Calculated properties

* LaGe3 in Cmcm, Ga at infinite dilution: r2SCAN enthalpy of solution of Ga 0.07 eV, E_sol(Ga) at the solubility limit 0.36 eV, ΔV_rel(Ga) 6.2 Å^3, heat of solution at saturation minus that from the element 0.29 eV